Q: What does DD-PBE0 on HSE06 geometries give for phosphorus substituting for oxygen in monoclinic HfO2 in #14 (charge 0, spin 1/2, on the O site with 3 Hf at a mean 2.08 Å, about C1 symmetry, nucleus: P with 4 Hf at 2.42 to 2.78 Å and 3 O at 2.59 to 2.76 Å, part of the defect and with the most spin) (remark: this charge is never the stable one; the isotropic part lacks core polarization)?
A: The isotropic ³¹P hyperfine coupling a is 118 MHz and the axial ³¹P hyperfine coupling b (A∥ = a + 2b) is 240 MHz.

Task: estimate the PBEsol on HSE06 geometries result for the phosphorus self-interstitial in InP (charge +2, spin 1/2, about C3v symmetry, nucleus: P with 4 In at 2.50 to 2.57 Å, 4.93 Å from the atom with the most spin, mean of 3 alike) (remark: this charge is never the stable one; the isotropic part lacks core polarization; in a test radical the isotropic part was over 25% off the all-electron value).
Answer: isotropic ³¹P hyperfine coupling a 23.2 MHz and axial ³¹P hyperfine coupling b (A∥ = a + 2b) 3.51 MHz

Task: estimate the DD-PBE0 on HSE06 geometries result for a phosphorus–gallium divacancy in GaP (charge +1, spin 1/2, about Cs symmetry, nucleus: P with 3 Ga at 2.31 to 2.34 Å, 3.6 Å from the atom with the most spin, mean of 2 alike) (remark: the isotropic part lacks core polarization).
Answer: isotropic ³¹P hyperfine coupling a 123 MHz and axial ³¹P hyperfine coupling b (A∥ = a + 2b) 20.5 MHz

Q: What does DD-PBE0 on HSE06 geometries give for C on O's site next to P on Si's site in alpha-quartz SiO2 in P3221 (charge 0, spin 1/2, about C1 symmetry, nucleus: P with 3 O at 1.57 to 1.58 Å and 1 C at 1.64 Å, part of the defect, 1.64 Å from the atom with the most spin) (remark: the isotropic part lacks core polarization)?
A: The isotropic ³¹P hyperfine coupling a is -121 MHz and the axial ³¹P hyperfine coupling b (A∥ = a + 2b) is 14.2 MHz.

Q: What does PBEsol on HSE06 geometries give for a defect pair of phosphorus substituting for silicon and carbon substituting for nitrogen in β-Si3N4 (charge +1, spin 1/2, on the N site with 3 Si at a mean 1.73 Å, about Cs symmetry, nucleus: P with 3 N at 1.66 Å and 1 C at 1.74 Å, part of the defect, 1.74 Å from the atom with the most spin) (remark: the isotropic part lacks core polarization; in a test radical the isotropic part was over 25% off the all-electron value)?
A: The isotropic ³¹P hyperfine coupling a is -68.6 MHz and the axial ³¹P hyperfine coupling b (A∥ = a + 2b) is 5.35 MHz.

Q: What does DD-PBE0 on HSE06 geometries give for a defect pair of a silicon vacancy defect and phosphorus substituting for germanium in zinc-blende Si0.5Ge0.5 (an ordered alloy, charge 0, spin 1/2, about Cs symmetry, nucleus: P with 3 Si at 2.30 Å, part of the defect, 3.86 Å from the atom with the most spin) (remark: the isotropic part lacks core polarization)?
A: The isotropic ³¹P hyperfine coupling a is 15.1 MHz and the axial ³¹P hyperfine coupling b (A∥ = a + 2b) is 1.91 MHz.

Q: What does HSE06 give for a defect pair of phosphorus substituting for carbon and nitrogen substituting for carbon in 4H-SiC in #186 (4H polytype, charge +1, spin 1/2, on the hexagonal site of C and the hexagonal site of C, about C1 symmetry, nucleus: P with 4 Si at 2.15 to 2.20 Å, part of the defect, 2.2 Å from the atom with the most spin) (remark: sensitive to the k-mesh; the isotropic part lacks core polarization)?
A: The isotropic ³¹P hyperfine coupling a is 112 MHz and the axial ³¹P hyperfine coupling b (A∥ = a + 2b) is 3.34 MHz.